RPBE ΔSCF on r2SCAN+rVV10 geometries gives a surface Ta atom (bonded to 5 N, and to F of the adsorbate; 0.5 Å below the adsorbate-free surface's top heavy atom; one of 2 alike) beside reacted XeF2 (split into Xe (on Ta) and 2 × F (on Ta)) on clean, distorted cubic TaN(100) surface (coverage 0.65 per nm²) (remark: its lab check passed, but had no case like this; the thin slab distorts; the surface is metastable, as it has a lower form; the slab is probably too thin, so it may be 0.4 eV off; its calibration, in a metal, may not carry over; other products may be lower) a Ta 4f7/2 core-level binding energy relative to EF (calibrated against one experimental peak) of 24.14 eV.